Computed values

We ran harmonic transition-state theory on RPBE//rev-vdW-DF2 on CH3OH* + F* -> CH3O* + HF* on Ru (0001) and found that its base-10 logarithm of the per-site reverse rate constant in s⁻¹ at 300 °C and unit coverages is 11.4.